Simulation summary

DFT-r2SCAN run on monoclinic La₃Mg₃Co₂ in C2/m, no. 12 finished: magnetic moment = 0.00 μB per atom
DFT-r2SCAN run on hexagonal RbLu(SeO₃)₂ in P6₃mc, no. 186 finished: conduction-band effective mass = 1.60 m_0
DFT-r2SCAN run on Sc2ZrRu5Si2 in P4/mbm finished: real part of the dielectric constant at a wavelength of 633 nm = 13, imaginary permittivity ε″ at 633 nm = 18
DFT-r2SCAN run on TiNbPtAl in Pmmm finished: perceptual lightness L* = 78, CIELAB red-green coordinate a* = 5, CIELAB yellow-blue coordinate b* = 3, chroma C* = 6
GW (G0W0 from r2SCAN) run on orthorhombic Ba₅Te₄Se in Immm, no. 71 finished: calculated smallest direct gap = 3.08 eV, quasiparticle residue at the top of the valence band = 0.78, quasiparticle residue at the bottom of the conduction band = 0.81, bandgap calculated with spin–orbit coupling (SOC) = 2.72 eV, calculated minimum vertical band gap in the presence of SOC = 2.93 eV
DFT-r2SCAN run on tetragonal LaNiRuP₂ in I4̄m2, no. 119 finished: Bader volume averaged over La sites = 21.6 Å3, Bader volume averaged over Ni sites = 11.5 Å3, Bader volume averaged over Ru sites = 16.1 Å3, Bader volume averaged over P sites = 18.2 Å3
DFT-r2SCAN run on hexagonal Zr₄AlGeC₂ in P6̄m2, no. 187 finished: modulus of elasticity in shear = 96.8 GPa, E = 236 GPa, transverse contraction ratio = 0.22, calculated density = 5.98 g/cm^3, B = 141 GPa, A_U = 0.01
r2SCAN+rVV10 run on monoclinic VSbTe₄ in C2/m, no. 12 finished: plasma frequency ω_p = 2.55 eV, RMS Fermi velocity = 4.51 ×10⁵ m/s, λ × ρ_0 = 37.9 ×10⁻¹⁶ Ω m², lowest plasma frequency ω_p = 1.72 eV, highest plasma frequency ω_p in any direction = 3.33 eV, resistivity scaling figure of merit ρλ for the best axis = 24.8 ×10⁻¹⁶ Ω m²
r2SCAN+rVV10 run on Na2CaNpTe4 in P2/m finished: electron density-of-states effective mass = 2.7 m_0, CB effective density of states at 300 K = 1.1e+20 cm⁻³, energy of the next same-spin conduction band above the lowest conduction band = 0.08 eV, effective mass of holes = 1.3 m_0, hole density-of-states effective mass = 3.2 m_0, VB effective density of states at 300 K = 1.5e+20 cm⁻³
r2SCAN+rVV10 run on orthorhombic RhTe₅ in Cmmm, no. 65 finished: g(E_F) = 0.37 per eV per atom
DFT-HSE06 run on LiInAl2Cl8 in P-3m1 finished: calculated smallest direct gap = 5.39 eV, bandgap calculated with spin–orbit coupling (SOC) = 5.28 eV
r2SCAN + SOC run on monoclinic Rb₂Zn(CO₃)₂ in C2/m, no. 12 finished: valence-band spin-splitting energy = 0.00 meV, linear-in-k valence-band spin-splitting parameter = 0.00 eV Å, conduction-band spin splitting Δ_c = 0.00 meV, conduction-band spin-splitting coefficient α = 0.00 eV Å
DFT-r2SCAN run on rhombohedral CaCu₆Ga₁₂ in R3̄m, no. 166 finished: real part of the dielectric constant at a wavelength of 633 nm = -31, imaginary permittivity ε″ at 633 nm = 31
r2SCAN+rVV10 run on trigonal Rb₂KGaCl₆ in P3̄m1, no. 164 finished: energy offset between the first and second valence bands = 0.03 eV
DFT-r2SCAN run on tetragonal TiCuSi₂ in I4/mmm, no. 139 finished: g(E_F) = 0.35 per eV per atom
r2SCAN+U run on trigonal Ba₃Cr₂NpO₉ in P3̄m1, no. 164 finished: Np 5f orbital occupancy per atom = 3.6, occupied Np 5f band center relative to the valence band maximum = -2.61 eV, O 2p orbital occupancy per atom = 5.0, occupied O 2p band center relative to the valence band maximum = -2.87 eV
DFT-r2SCAN run on MgCoSi in Pnma finished: absorption cross section per particle volume (C_abs/V) for a small sphere immersed in water, 400 to 700 nm = 16 μm²/μm³, absorption cross section per particle volume (C_abs/V) for a small sphere immersed in water, 700 to 1350 nm = 5.2 μm²/μm³
DFT-r2SCAN run on orthorhombic HfNbSb in Pnma, no. 62 finished: plasma frequency ω_p = 3.08 eV, RMS Fermi velocity = 4.02 ×10⁵ m/s, λ × ρ_0 = 22.6 ×10⁻¹⁶ Ω m², lowest plasma frequency ω_p = 2.61 eV, highest plasma frequency ω_p in any direction = 3.38 eV, resistivity scaling figure of merit ρλ for the best axis = 18.9 ×10⁻¹⁶ Ω m²
DFT-r2SCAN run on orthorhombic La₂ZrCo in Pnma, no. 62 finished: magnetic moment = 0.00 μB per atom
DFT-r2SCAN run on monoclinic KEu(NH₂)₄ in C2/c, no. 15 finished: conduction-band effective mass = 12.00 m_0
r2SCAN+rVV10 run on triclinic C₂₄H₃₀N₈O₆S₂ in P1̄, no. 2 finished: conduction-band effective mass = 15.00 m_0
DFT-r2SCAN run on orthorhombic MoCrNiRh in Pmmm, no. 47 finished: Bader volume averaged over Mo sites = 14.0 Å3, Bader volume averaged over Cr sites = 10.2 Å3, Bader volume averaged over Ni sites = 12.0 Å3, Bader volume averaged over Rh sites = 16.1 Å3
DFT-r2SCAN run on TiNi14Sn in P4/mmm finished: resistivity–mean free path product along the worst axis = 15.3 ×10⁻¹⁶ Ω m², current spin polarisation P = 31 %
DFT-r2SCAN run on monoclinic CaAgScS₃ in P2₁/m, no. 11 finished: single-crystal elastic constant C44 = 36.2 GPa, single-crystal elastic constant C55 = 27.0 GPa, single-crystal elastic constant C66 = 33.7 GPa, single-crystal elastic constant C15 = -1.9 GPa, single-crystal elastic constant C25 = 5.6 GPa, single-crystal elastic constant C35 = 13.1 GPa